Within DFT-r2SCAN, Pb2HfGeO8 (Cmm2) (remark: without LO-TO splitting) is found to have a highest Γ-point phonon frequency of 759 cm⁻¹.

HgZn2CdSeTe3 (Cm) was studied in BEEF-vdW (remark: without LO-TO splitting), where its highest Γ-point phonon frequency equals 175 cm⁻¹.

Fe2CoPb (F-43m) was studied in DFT-r2SCAN (remark: without LO-TO splitting), where its highest Γ-point phonon frequency equals 216 cm⁻¹.

Zn2MgSSe2 (Cmc2_1) was studied in PET-MAD-S 1.6 (machine-learned potential) (remark: without LO-TO splitting), where its highest Γ-point phonon frequency equals 339 cm⁻¹.